Mg2PdPtTe2 (P-4m2) by r2SCAN → volume 21.4 Å³ per atom
Li7Fe4S8 (Cm) by r2SCAN → volume 18.3 Å³ per atom
RuSeS (Pmn21) by r2SCAN → volume 16.9 Å³ per atom
Cu2V4O11 (P-1) by r2SCAN → volume 12.3 Å³ per atom